Simulation summary

According to r2SCAN, Ti6Ge (P-6m2, No. 187) has a volume of 16.6 Å³ per atom.
At the r2SCAN+rVV10 level, YNiTiS5 (C2/m, No. 12) shows a volume of 18.3 Å³ per atom.
According to r2SCAN+rVV10, La2BiS5 (P21/m, No. 11) has a volume of 24.7 Å³ per atom.
According to r2SCAN+rVV10, PtHf2S5 (P-3m1, No. 164) has a volume of 21.3 Å³ per atom.